Computed values

With phonons at Γ and the response to a field (r²SCAN+rVV10), we obtain for rock-salt PbTe in Fm-3m (temperature: 600, bands: hse06, carriers: holes, doping: 19) a static relative permittivity supplied to AMSET of 275.4 and an effective POP energy of 15 meV.

With phonons at Γ and the response to a field (r²SCAN+rVV10), we obtain for CdSb2 in I4122 (temperature: 300, carriers: holes, doping: 19) a static relative permittivity supplied to AMSET of 26.5 and an effective POP energy of 9 meV.

With phonons at Γ and the response to a field (r²SCAN+rVV10), we obtain for Tl₃GeTe₃ in R3̄ (temperature: 600, bands: hse06, carriers: holes, doping: 19) a static relative permittivity supplied to AMSET of 22.8 and an effective POP energy of 11 meV.

With phonons at Γ and the response to a field (r²SCAN+rVV10), we obtain for α-bismuth(III) telluride (temperature: 600, bands: hse06, carriers: holes, doping: 19) a static relative permittivity supplied to AMSET of 73.5 and an effective POP energy of 16 meV.

With phonons at Γ and the response to a field (r²SCAN+rVV10), we obtain for disilicon tritelluride in C2/c a static relative permittivity supplied to AMSET of 8.4 and an effective POP energy of 24 meV.

Calculations on germanium monosulfide in R3̄m (temperature: 300, bands: hse06, carriers: holes, doping: 19) with phonons at Γ and the response to a field (r²SCAN+rVV10) yield a static relative permittivity supplied to AMSET of 22.7 and an effective POP energy of 39 meV.

With phonons at Γ and the response to a field (r²SCAN+rVV10), we obtain for BiRhSe in Pbca (temperature: 600, bands: hse06, carriers: electrons, doping: 19) a static relative permittivity supplied to AMSET of 34.2 and an effective POP energy of 18 meV.

Calculations on TlCuHfS₃ in Pnma with phonons at Γ and the response to a field (r²SCAN) yield a static relative permittivity supplied to AMSET of 25.0 and an effective POP energy of 22 meV.

Calculations on CdAsP in Pna21 (temperature: 300, bands: hse06, carriers: holes, doping: 19) with phonons at Γ and the response to a field (r²SCAN+rVV10) yield a static relative permittivity supplied to AMSET of 11.6 and an effective POP energy of 18 meV.

With phonons at Γ and the response to a field (r²SCAN), we obtain for LuAuSi in F4̄3m (temperature: 300, bands: hse06, carriers: holes, doping: 19) a static relative permittivity supplied to AMSET of 19.0 and an effective POP energy of 19 meV.

With phonons at Γ and the response to a field (r²SCAN), we obtain for Cs₂MgSnCl₆ in Fm3̄m (temperature: 600, bands: hse06, carriers: holes, doping: 19) a static relative permittivity supplied to AMSET of 14.8 and an effective POP energy of 27 meV.

Calculations on YGeSbTe₄ in P2₁/m with phonons at Γ and the response to a field (r²SCAN) yield a static relative permittivity supplied to AMSET of 27.2 and an effective POP energy of 15 meV.